Computed values

GeIBr [R-3m, #166] by HSE06+D3 → enthalpy of formation -0.43 eV atom⁻¹